Simulation summary

clean Ir(111), surface Ir atom (bonded to 9 Ir, and to C and Co of the adsorbate; 0.1 Å above the adsorbate-free surface's top heavy atom) beside the adsorbed product of the step CCTBA → CO* + C11H10Co2O5* (CCTBA dissociates at its Co-C bond), 0.98 nm⁻² coverage | r2SCAN ΔSCF on r2SCAN+rVV10 geometries (remark: its lab check passed, but had no case like this; the product may have lower forms) | BE(Ir 4f7/2) relative to the Fermi edge with single-line experimental calibration: 60.39 eV | Ir 4f7/2 core-level shift with respect to the substrate line: -0.42 eV | initial-state term of ΔEB(Ir 4f7/2) relative to the substrate line: -0.49 eV | final-state relaxation term in BE(Ir 4f7/2) − BE(substrate Ir 4f7/2): 0.07 eV